Calculated properties

rev-vdW-DF2//PBE0-D3(BJ) predicts that the gas-phase reaction NCCHO → HCO + CN (remark: not checked against measurements) has a ΔH_298K of reaction of 429.4 kJ mol⁻¹.

ωB97M-V//ωB97X-D3(BJ) gives the gas-phase oxidative addition of Si2H6 to Ru(CO)4 to form Ru(SiH3)2(CO)4 (remark: this method missed its lab check on transition metals' reaction enthalpies) a 298 K reaction enthalpy of -199.5 kJ mol⁻¹, a molar Gibbs energy change on reaction at 100 °C and a pressure of 1 bar of -134.5 kJ mol⁻¹, a molar Gibbs energy change on reaction at 200 °C and a pressure of 1 bar of -116.8 kJ mol⁻¹, a molar Gibbs energy change on reaction at 300 °C and a pressure of 1 bar of -99.2 kJ mol⁻¹ and a molar Gibbs energy change on reaction at 400 °C and a pressure of 1 bar of -81.7 kJ mol⁻¹.

r2SCAN+rVV10//PBE0-D3(BJ) gives the gas-phase reaction SiH3OCH(CH2N(CH3)2)(CH3) → Hdmap + SiH2 (Hdmap: 1-dimethylamino-2-propanol) (remark: not checked against measurements) a ΔH_298K of reaction of 334.6 kJ mol⁻¹.

ωB97M-V//PBE0-D3(BJ) gives the gas-phase reaction Ta(NEt2)5 + H2O → Ta(NEt2)4(OH) + HNEt2 (remark: not checked against measurements) a ΔH_298K for the reaction of -55.6 kJ mol⁻¹, a Gibbs energy change on reaction at 298 K and 1 bar of -73 kJ mol⁻¹, a Gibbs energy change on reaction at 500 K and 1 bar of -84 kJ mol⁻¹ and a Gibbs energy change on reaction at 700 K and 1 bar of -95 kJ mol⁻¹.

PBE0-D3(BJ) predicts that the gas-phase reaction Ir(allyl)(chd) + H2 → IrH(chd) + propene (chd: 1,3-cyclohexadiene) (remark: not checked against measurements) has a ΔH_298K for the reaction of 101.8 kJ mol⁻¹ and a ΔS(298 K, 1 bar) for the reaction of 67 J/(mol K).

PBE0-D3(BJ) gives the gas-phase reaction SeMe2 + H2O → SeMe(OH) + CH4 (remark: not checked against measurements) a ΔH_298K for the reaction of 50.9 kJ mol⁻¹ and a ΔS(298 K, 1 bar) for the reaction of 1 J/(mol K).

RPBE//PBE0-D3(BJ) gives the gas-phase reaction NHCHCHNH → NHCHCN + H2 (remark: not checked against measurements) a ΔH_298K of reaction of 58.0 kJ mol⁻¹.

ωB97M(2)//PBE0-D3(BJ) predicts that the gas-phase reaction AlH2(CF3) → AlH + CHF3 (remark: not checked against measurements) has a ΔH_298K for the reaction of 89.3 kJ mol⁻¹.

PBE0-D3(BJ) gives the gas-phase reaction SnBr4 + HF → SnFBr3 + HBr (remark: not checked against measurements) a ΔH_298K for the reaction of 52.1 kJ mol⁻¹ and a ΔS(298 K, 1 bar) for the reaction of 20 J/(mol K).

ωB97M(2)//PBE0-D3(BJ) gives the gas-phase reaction In(OtBu)3 + H2S → In(OtBu)2(SH) + tBuOH (remark: not checked against measurements) a ΔH_298K for the reaction of -49.2 kJ mol⁻¹.

CCSD(T)//PBE0-D3(BJ) gives the gas-phase reaction Ir(Me-amd)(CO)2 → Ir(Me-amd)(CO) + CO (Me-amd: N,N'-dimethylacetamidinate) (remark: not checked against measurements) a ΔH_298K of reaction of 270.3 kJ mol⁻¹.

ωB97M(2)//PBE0-D3(BJ) gives the gas-phase reaction Al(N(CH3)2)I2 → AlI2 + N(CH3)2 (remark: not checked against measurements) a ΔH_298K of reaction of 382.7 kJ mol⁻¹.

ωB97M-V//PBE0-D3(BJ) gives the gas-phase reaction SnI4 + H2S → SnI3(SH) + HI (remark: not checked against measurements) a ΔH_298K for the reaction of 45.3 kJ mol⁻¹, a Gibbs energy change on reaction at 298 K and 1 bar of 38 kJ mol⁻¹, a Gibbs energy change on reaction at 500 K and 1 bar of 33 kJ mol⁻¹ and a Gibbs energy change on reaction at 700 K and 1 bar of 27 kJ mol⁻¹.

PBE0-D3(BJ) gives the gas-phase reaction TeH(iPr) → TeH2 + propene (remark: not checked against measurements) a ΔH_298K for the reaction of 96.6 kJ mol⁻¹ and a ΔS(298 K, 1 bar) for the reaction of 150 J/(mol K).

ωB97M-V//PBE0-D3(BJ) predicts that the gas-phase reaction YMe3 + H2O → YMe2(OH) + CH4 (remark: not checked against measurements) has a ΔH_298K for the reaction of -201.7 kJ mol⁻¹, a Gibbs energy change on reaction at 298 K and 1 bar of -202 kJ mol⁻¹, a Gibbs energy change on reaction at 500 K and 1 bar of -202 kJ mol⁻¹ and a Gibbs energy change on reaction at 700 K and 1 bar of -202 kJ mol⁻¹.

ωB97M(2)//PBE0-D3(BJ) gives the gas-phase reaction CoCp(cod) + NH3 → Co(NH2)(cod) + CpH (cod: 1,5-cyclooctadiene) (remark: not checked against measurements; far from the other functionals; a ground state's spin is unsure) a ΔH_298K for the reaction of 358.9 kJ mol⁻¹.

r2SCAN-D4//ωB97X-D3(BJ) predicts that the gas-phase ligand-exchange reaction WCl5 + AlI3 → WCl4I + AlClI2 (remark: not checked against measurements; strong spin-orbit coupling is left out) has a 298 K reaction enthalpy of -13.3 kJ mol⁻¹.

rev-vdW-DF2//PBE0-D3(BJ) predicts that the gas-phase reaction Si3H8 → SiH3SiH2 + SiH3 (remark: not checked against measurements) has a ΔH_298K of reaction of 295.3 kJ mol⁻¹.

ωB97M-V//PBE0-D3(BJ) predicts that the gas-phase reaction SiF3(NHEt) → SiHF3 + HN=CHMe (remark: not checked against measurements) has a ΔH_298K for the reaction of 165.7 kJ mol⁻¹, a Gibbs energy change on reaction at 298 K and 1 bar of 120 kJ mol⁻¹, a Gibbs energy change on reaction at 500 K and 1 bar of 88 kJ mol⁻¹ and a Gibbs energy change on reaction at 700 K and 1 bar of 55 kJ mol⁻¹.

ωB97M-V//PBE0-D3(BJ) predicts that the gas-phase reaction ZnCl2 + NH3 → ZnCl(NH2) + HCl (remark: not checked against measurements) has a ΔH_298K for the reaction of 102.5 kJ mol⁻¹, a Gibbs energy change on reaction at 298 K and 1 bar of 98 kJ mol⁻¹, a Gibbs energy change on reaction at 500 K and 1 bar of 94 kJ mol⁻¹ and a Gibbs energy change on reaction at 700 K and 1 bar of 90 kJ mol⁻¹.

ωB97M(2)//PBE0-D3(BJ) predicts that the gas-phase reaction SiI3CH3 → SiI2CH3 + I has a ΔH_298K of reaction of 299.3 kJ mol⁻¹.

ωB97M-V//ωB97X-D3(BJ) predicts that the gas-phase oxidative addition IrCp(CO) + HCl → IrHCpCl(CO) (remark: this method missed its lab check on transition metals' reaction enthalpies; strong spin-orbit coupling is left out) has a 298 K reaction enthalpy of -234.9 kJ mol⁻¹, a molar Gibbs energy change on reaction at 100 °C and a pressure of 1 bar of -175.8 kJ mol⁻¹, a molar Gibbs energy change on reaction at 200 °C and a pressure of 1 bar of -159.6 kJ mol⁻¹, a molar Gibbs energy change on reaction at 300 °C and a pressure of 1 bar of -143.5 kJ mol⁻¹ and a molar Gibbs energy change on reaction at 400 °C and a pressure of 1 bar of -127.4 kJ mol⁻¹.

r2SCAN-D4//ωB97X-D3(BJ) gives the gas-phase reaction HfCp2Cl2 + HOSiH2OSiH2OH → Hf(OSiH2OSiH2OH)CpCl2 + CpH (second reactant: a molecular model of a pair of neighbouring silanols; surface modeled: silica) (remark: not checked against measurements) a 298 K reaction enthalpy of -40.5 kJ mol⁻¹.

PBE0-D3(BJ)//ωB97X-D3(BJ) gives the gas-phase abstraction pathway from SiHF3 + H to SiF3 + H2 a 298 K reaction enthalpy of -16.3 kJ mol⁻¹.